First-principles data

Q: What does PBE give for CsGeIBr2 (space group P4/mmm)?
A: The electron effective mass is 0.10 mₑ.

Task: estimate the r2SCAN result for SnGeN2 (space group Ima2) (-1.5% biaxial strain in the (001) plane).
Answer: longest Ge–neighbour distance in the first coordination sphere 1.891 Å and ε⊥ (normal to the (001) plane) 0.635 %

Q: What does SevenNet-0 (machine-learned potential) give for L12-ordered Pt3Ni?
A: The compression modulus is 241 GPa.

Task: estimate the HSE06@PBE result for an atomically thin sheet of MgSn5O6.
Answer: computed Eg 3.6 eV

Task: estimate the PBE result for B2 CoGa (space group Pm-3m) (ε = -3.6% along [110], all other strain components zero).
Answer: electronic DOS in a window of about ±0.2 eV centered on the Fermi energy 0.589 states/eV per atom, avg. Fermi velocity vF 2.790 10⁵ m/s and stress along the uniaxial loading direction (positive for tension) -12.03 GPa

Task: estimate the r2SCAN result for La2ScFeO6 (space group P4/mmm).
Answer: net spin moment 0.4 μ_B/atom

Task: estimate the PBEsol result for HfNbCN (space group R3m) (biaxially strained by +1.5% in the (0001) plane).
Answer: ε⊥ (normal to the (0001) plane) -1.135 %

Task: estimate the r2SCAN result for NbMo2GeSi5 (space group Cm).
Answer: mean distance between the niobium site and the 10 closest atoms 2.662 Å